Computed values

Formula & Space group & System & Method & Remark & Result \\
\hline
a 3-atom Ti cluster on bare monoclinic HfO2(-111) & - & lowest form found, unreacted with the surface & rev-vdW-DF2 & the same calculation in r2SCAN+rVV10 missed its lab check; rests on an intact structure that is metastable against reacting with the surface & energy released per atom when isolated adatoms aggregate into the cluster (positive if exothermic) 1.09 eV; dissociation energy for loss of one atom as an isolated adatom 2.12 eV \\
the reaction Ti(N(CH3)2)2Cl2* → Ti(N(CH3)2)2Cl* + Cl* on Si-terminated C54-TiSi2(111) precovered with 17.6 Ti per nm² & - & 1.36 nm² cell & harmonic transition-state theory on RPBE//rev-vdW-DF2 & the program warned about an electronic state; an adsorbed state may be short-lived; it may split as it lands; may be too fast, as any rise to the separated fragments isn't counted & 200 °C forward rate constant, log10(k/s⁻¹) 12.1; 300 °C forward rate constant, log10(k/s⁻¹) 12.4; 400 °C forward rate constant, log10(k/s⁻¹) 12.5 \\
4H-SiC & P63mc & Os on Si's site, 4H polytype, charge -1, spin 1/2, on the hexagonal site of Si, about Cs symmetry, nucleus: Si with 4 C at 1.88 to 1.90 Å, 3.09 Å from the atom with the most spin, mean of 2 alike & r²SCAN on HSE06 geometries & - & atomic spin population (Voronoi partitioning) 0.011 electrons \\
reaction Ni(iPr-dad)2* → Ni(iPr-dad)* + iPr-dad* on Ni/Si-terminated NiSi(111) precovered with 3.9 CH3 per nm² & - & 1.54 nm² cell, iPr-dad: 1,4-diisopropyl-1,4-diazabutadiene & harmonic transition-state theory on rev-vdW-DF2 & this method missed its lab check on clean surfaces' barriers; DFT didn't follow the whole path; may be too fast, as any rise to the separated fragments isn't counted & 200 °C forward rate constant, log10(k/s⁻¹) -6.7; 300 °C forward rate constant, log10(k/s⁻¹) -3.5; 400 °C forward rate constant, log10(k/s⁻¹) -1.2; log₁₀ of the reaction probability per gas-surface collision at 300 °C, without blocking by the layer -15.0 \\
amorphous In-Ga-O with In:Ga = 1:2 & - & O atom (neighbours Ga at 1.82 Å (which has 4 O), Ga at 1.96 Å (3 O), In at 2.10 Å (5 O); 2.35 Å from the defect) at an O vacancy (charge 0; the missing O was bonded to 1 In and 2 Ga; nearest metals Ga at 1.5 Å, In at 1.9 Å, Ga at 2.4 Å, In at 3.2 Å and Ga at 3.6 Å) & r2SCAN meta-GGA & such values missed their lab check; a learned potential made the glass & ¹⁷O quadrupolar coupling constant C_Q 4.80 MHz; quadrupole asymmetry parameter η 0.28 \\
ordered Hf$_{0.5}$Zr$_{0.5}$O$_2$ & Pc & point defect S$_\text{O}$, at an O site coordinated by 2 Hf and 2 Zr (mean distance 2.19 Å), magnetic moment 1 μB in charge state +5 and 0 μB in charge state +4, metastable configuration in charge state +4 & DD-r²SCAN & it has rearranged away from the named sites; one charge is never the lowest (negative U); an unsure charge correction; one vibration describes it poorly; a lower structure may be missing; the host also self-traps holes; such barriers missed their lab check, and real ones can be far lower & classical barrier to hole trapping by the defect in charge state +4, from configuration-coordinate curves 0.02 eV; non-radiative hole-capture barrier by Marcus theory, starting from charge state +4 0.05 eV \\
amorphous In-Ga-O with In:Ga = 1:1 & - & Ga atom (bonded to 5 O at 1.91 to 2.03 Å), pristine, quenched model 8 & HSE06 on r²SCAN geometries & such values missed their lab check; a learned potential made the glass & ⁷¹Ga quadrupole coupling C_Q (eQV_zz/h) 24.6 MHz \\
(2×2) phase of fcc-site O on Ir(111) at 1/4 ML coverage & - & C atom (bonded to 3 C and Ir) of intact adsorbed (1,5-cyclooctadiene)(ethylcyclopentadienyl)iridium, adsorbed at an areal density of 0.98/nm² & r²SCAN on r²SCAN+rVV10 geometries & - & initial-state Bader charge of C (no core hole) -0.08 e; Q$_{Bader}$ of C (final state, incl. core-hole charge) -1.21 e; Bader electron gain ΔN of the adsorbate in response to core ionization (overestimates the transferred charge) 0.64 \\
β-Ga2O3 & C2/m & S on O's site next to a vacancy of Ga, in its lowest form at each charge & DD-r²SCAN & not checked against measurements & relaxation volume of the defect with charge -3, electron chemical potential at the VBM 7.7 Å³; V$_{rel}$ (q = -3, E$_F$ = CBM) -13.8 Å³; dE_f/dε_∥ ((001) biaxial strain, tension positive, charge state -3, E$_F$ = E$_{VBM}$) 31 meV/%; formation energy change per unit tensile strain under [100] uniaxial stress, q = -3, E$_F$ at the valence band maximum -62 meV/% \\
gas-phase reaction Al(CH3CH(CH3)O)(CH3)2 + SiCl(OSiH3)3 → Al(CH3CH(CH3)O)(CH3)Cl + Si(CH3)(OSiH3)3 & - & second reactant: a molecular model of a chloride; surface modeled: silica & ωB97M-V//ωB97X-D3(BJ) & not checked against measurements; the pair has a much lower bound form, so the molecule may stay on the site instead & heat of reaction ΔH at 298 K -76.0 kJ/mol; ΔG of reaction at 100 °C and 1 bar -62.6 kJ/mol; ΔG of reaction at 200 °C and 1 bar -60.1 kJ/mol; ΔG of reaction at 300 °C and 1 bar -57.7 kJ/mol; ΔG of reaction at 400 °C and 1 bar -55.5 kJ/mol \\
otherwise H-covered Si(001)-2×1 with rebonded SB steps & - & reaction SiCl3* + H* → SiCl2* + HCl(g) (elimination from an adsorbed fragment; the group's Cl leaves with the other site's H, and its Si atom bonds to that site) at two neighbouring rebonded atoms at a step's foot (Si-SiCl3 and Si-H), 4.73 nm² cell & r²SCAN+rVV10 & - & length of the newly formed Si-Si bond in the product 2.40 Å \\
third transition state in the aqueous cleavage of the Si-O bond of Si(CH3)2(OH)-OSiH3 (a cluster model of a low-k organosilicate) by H2PO4⁻ & - & 3 further explicit waters, etchant at 1 mol/L, associative path; at this point: Si-O breaks & ωB97M-V/SMD//B3LYP-D4 & - & Si(central)–O(leaving) Wiberg index 0.13; IAO partial charge of the central Si 1.67 e; intrinsic atomic orbital (IAO) charge of the departing oxygen -1.04 e \\
CH$_3$OH on the (0001) surface of ruthenium precovered with 9.8 CO species per nm² & - & slab area 1.02 × 10⁻¹⁴ cm² per cell & rev-vdW-DF2 & - & Bader charge on the adsorbate (net) 0.11 e; Δφ on adsorption -0.58 eV; highest harmonic wavenumber of the adsorbate 3437 cm⁻¹ \\
bare ZrN(100) & - & ordered monolayer of the amine C12H27N (R-NH2 → RNH2*, R = dodecyl) & r²SCAN+rVV10 on rev-vdW-DF2 geometries & this kind of calculation missed its lab check & surface density that minimises the energy per adsorbed molecule (3.18, 3.82 and 4.77 compared) 3.18 molecules/nm² \\
Ni$_3$Si (nickel silicide) & Pm$\bar{3}$m & gallium diffusion via vacancies, at a Ni lattice site with a paired Ni vacancy, rich limits bounded by the pure elements or by spontaneously forming vacancies, no competing compounds included & r2SCAN meta-GGA & this method missed its lab check; an upper bound; diffusion in real samples may be far faster & diffusion activation energy at the equilibrium vacancy concentration under Ni-rich conditions 2.46 eV; diffusion activation energy at the equilibrium vacancy concentration under Si-rich conditions 1.88 eV \\
the gas-phase dissociative ionization e⁻ + SbCl2(NiPr2) → SbCl2 + NiPr2⁺ (rearranged) + 2 e⁻ & - & - & ωB97M-V//ωB97X-D3(BJ) & not checked against measurements & 0 K thermochemical limit for the reaction 6.99 eV \\
gas-phase protolysis Zr(N(CH$_3$)$_2$)4 + CH$_3$OH → Zr(N(CH$_3$)$_2$)3(CH$_3$O) + HN(CH$_3$)$_2$ & - & - & transition-state theory with Eckart tunneling on PW6B95-D3(BJ)//ωB97X-D3(BJ) & the same calculation in ωB97M-V missed its lab check on rates; overstated, as the saddle lies below the reactants & common logarithm of the high-pressure limiting rate coefficient in cm³ molecule⁻¹ s⁻¹ at 100 °C -10.8; common logarithm of the high-pressure limiting rate coefficient in cm³ molecule⁻¹ s⁻¹ at 200 °C -11.6; common logarithm of the high-pressure limiting rate coefficient in cm³ molecule⁻¹ s⁻¹ at 300 °C -12.1; common logarithm of the high-pressure limiting rate coefficient in cm³ molecule⁻¹ s⁻¹ at 400 °C -12.4 \\
amorphous phase of SnO$_2$ & - & reaction Sn-O + NH3 → Sn-NH2 + H-O of one molecule with one Sn-O bond, for one 2.01 Å Sn–O bond chosen for its low-energy transition state, attacked Sn coordinated by 6 O, leaving O by 3 Sn, Sn–O–Sn angles 132° and 138° to that bond & transition-state theory on r²SCAN+rVV10 & not checked against measurements; a learned potential made the glass; other bonds change too; the search is unsure in glasses with a metal; the attacked bond doesn't fully break; no tunnelling or back reaction & common logarithm of the rate per bond in s⁻¹ at sorption equilibrium with 1 bar of gas at 400 °C 3.8; common logarithm of the rate per bond in s⁻¹ at sorption equilibrium with 1 bar of gas at 900 °C 4.0 \\
lone Au atom adsorbed on Mo(110) with both in-plane lattice constants expanded by 3% & - & - & r²SCAN+rVV10 & not checked against measurements & hopping barrier along the easiest diffusion direction 0.228 eV \\
TiN (titanium nitride) & Fm$\bar{3}$m & open step (edge ∥ [11$\bar{2}$]) on the (111) surface (N termination), unreconstructed, step height one layer, (243) vicinal with 8.9 Å terraces, most stable edge termination (PBEsol, chemical potentials midway between pure-element limits), minimum-coordination atom N with 3 neighbours, 1 N atom per period missing relative to bulk plus terraces, the Ti atom with 4 neighbours inside 2.53 Å & DFT (PBEsol) & - & outward relaxation perpendicular to the vicinal surface relative to the bulk-terminated position -0.26 Å; average bond length change relative to bulk -7.7 %; centroid of the occupied d-projected DOS with respect to E$_F$ -3.69 eV \\
RuAl & Pm-3m & Rh migration by the vacancy mechanism, on Al's site, paired with a vacancy of Al & RPBE on r²SCAN geometries & the same calculation in r2SCAN missed its lab check; a lower, disordered structure isn't counted; an upper bound; the vacancy wasn't relaxed in its final electronic state & activation energy for diffusion with a frozen-in vacancy concentration 2.65 eV \\
bare Rh(111) & - & ordered monolayer of the carboxylic acid C12H25NO2 (R-COOH → RCOO* + ½ H2, R = 11-aminoundecyl) & r²SCAN+rVV10 on rev-vdW-DF2 geometries & not checked against measurements; a small difference, which magnifies errors & ΔE per added molecule (4.02 → 4.60 molecules/nm², ΔE < 0 favorable) -1.8 eV; ΔE per added molecule (4.60 → 5.36 molecules/nm², ΔE < 0 favorable) -1.4 eV \\
α-AlF$_3$(01$\bar{1}$2) with a single AlF$_3$ ad-unit & - & reaction Al* + F* + CH3COOH(g) → Al(CH3COO)* + HF(g) at the added Al atom (originally bonded to 5 F), periodic surface cell, 1.92 nm² in area & RPBE//r²SCAN+rVV10 & not checked against measurements; a state may be metastable & ΔE$_{rxn}$ for the ligand-uptake step -0.13 eV \\
OH-terminated α-cristobalite SiO$_2$(101) with 4.9 single Si-OH groups per nm² & - & band of the Hf-O stretch of OH bonded to Hf and O (mixed with the skeletal bend at O bonded to Hf and O; one mode per cell) at the reacting site after the step O-HfCl3* + H2O2 → O-HfCl2(OOH)* + HCl (earlier: HfCl4 binds at O-H and loses Cl as HCl), computational cell 1.6 nm² in area & DFT (PBEsol) & the product may have lower forms & ⟨d⟩ of the stretching bonds 2.260 Å \\
Co & Fm-3m & He migration by the interstitial mechanism, ferromagnetic, at the highest saddle for diffusion in three dimensions, He next to 6 Co & RPBE & - & shortest He-Co interatomic distance 1.77 Å; He offset from the nearest ideal Co position 1.52 Å; helium hopping distance 1.31 Å \\
interstitial O$_2$ in an amorphous In–Ga–Zn oxide with atomic ratio In:Ga:Zn = 1:3:6 & - & averaged over sites lining the voids & r²SCAN + transition-state theory & a learned potential made the glass; not checked against measurements; only 4 of 8 sites gave a value; it may sooner change its charge at most sites; a lower hop is often missed; one hop doesn't show how mobile it is & decimal logarithm of the lowest-barrier O$_2$ hopping rate per second at 100 °C, charge 0 -12.4; decimal logarithm of the lowest-barrier O$_2$ hopping rate per second at 250 °C, charge 0 -5.6; decimal logarithm of the lowest-barrier O$_2$ hopping rate per second at 400 °C, charge 0 -1.8 \\
amorphous Ga-Zn oxide (Ga:Zn = 5:1) & - & H atom (neighbours Ga at 1.58 Å (which has 3 O); nearest O at 2.60 and 2.60 Å) at an O vacancy with one H 2.4 Å away (charge -1; as H on metal; the missing O was bonded to 2 Ga and 1 Zn; the metals nearest to the vacant site are Ga at 1.5 Å, Zn at 1.7 Å, Ga at 2.1 Å, Ga at 2.6 Å and Ga at 2.9 Å) & LAK on r²SCAN geometries & such values missed their lab check, which had only other elements; a learned potential made the glass; metals trap two of the electrons & C_Q (e²qQ/h) of ²H 0.072 MHz; quadrupole asymmetry parameter η 0.08 \\
reaction Sc(CH3NCH2)(N(CH3)2)2* → Sc(N(CH3)2)2* + CH3NCH2* on Sc/Si-terminated ScSi(010) (axes c < a < b) & - & - & harmonic transition-state theory on optB88-vdW//rev-vdW-DF2 & the same calculation in rev-vdW-DF2 missed its lab check on barriers; further bonds break past the saddle & 200 °C forward rate constant, log10(k/s⁻¹) -5.0; 300 °C forward rate constant, log10(k/s⁻¹) -1.6; 400 °C forward rate constant, log10(k/s⁻¹) 0.7; log10 of the site-normalized backward rate constant in s⁻¹ at unit coverages, 300 °C 12.0 \\
amorphous In-Ga oxide (In:Ga = 3:1) & - & O atom (bonded to 3 In and 1 Ga; 2.67 Å from the defect) at an O vacancy holding one H (charge +1; as H on metal; the missing O was bonded to 3 In and 1 Ga; nearest metals In at 2.1 Å, In at 2.1 Å, Ga at 2.4 Å, In at 2.6 Å and In at 3.6 Å) & HSE06 on r²SCAN geometries & such values missed their lab check; a learned potential made the glass & ¹⁷O quadrupolar coupling constant C_Q 4.75 MHz \\
the reaction Si2H6* → 2 SiH3* on Si-terminated TaSi2(10-12) precovered with 7.9 CH3O per nm² & - & 1.53 nm² cell & harmonic transition-state theory on RPBE//rev-vdW-DF2 & the surface itself rearranges; the layer rearranges into a lower form than its reference; an adsorbed state may be short-lived; it may split as it lands; the layer has a lower arrangement that the search missed; counts from the reactant's rearranged layer; the top may be too high, as its layer is in a higher form than the reactant's; the search may have missed a lower arrangement of the layer; may include a further rebuilding of the surface; the reactant is unbound in this method, so this means little & 200 °C forward rate constant, log10(k/s⁻¹) -23.3; 300 °C forward rate constant, log10(k/s⁻¹) -17.6; 400 °C forward rate constant, log10(k/s⁻¹) -13.6 \\
amorphous Ga-Zn oxide (Ga:Zn = 1:1) & - & O atom (of a hydroxyl; neighbours Ga at 1.87 Å (which has 4 O), Zn at 2.00 Å (4 O); H at 0.966 Å; 0.97 Å from the defect) at interstitial H (charge +1; as a hydroxyl; nearest metals Ga at 2.4 Å, Zn at 2.6 Å, Ga at 3.2 Å, Zn at 3.4 Å and Zn at 3.6 Å), 1 eV broadening, energy scale calibrated to ZnO's measured peak & LAK with a full core hole on r²SCAN geometries & not checked against measurements; a learned potential made the glass; includes a lasting rearrangement of the glass & height of the only peak in the O K-edge absorption cross-section 1.48 Mb \\
BAs (F-43m) with C on 6.25% of the B sites (2.3×10²¹ cm⁻³) & - & periodic array of neutral dopants, at the undoped r2SCAN lattice & r2SCAN meta-GGA & the same calculation in HSE06 missed its lab check & [m$_{opt}$(SOC) − m$_{opt}$(no SOC)]/m$_{opt}$(no SOC) for the rigid-band pristine host with the same number of electrons 0.0 % \\